DFT results

Calculations on a (11-20) slab of trigonal CsPbTlCl6 in P312, no. 149 (7.2 Å thin film) with r²SCAN yield a surface energy of 0.09 J/m².